* TaNbTc2, (110) film, about 9 Å thick, with Hf for the outermost Ta: rev-vdW-DF2 (remark: doubtful) DOS near EF (about ±0.2 eV) 0.894 states/eV per atom
* NiGaS2Cl2, sheet: HSE06 (remark: doubtful: a missing or small moment may come from starting with too little spin, or none) net spin moment 0.00 μ_B/atom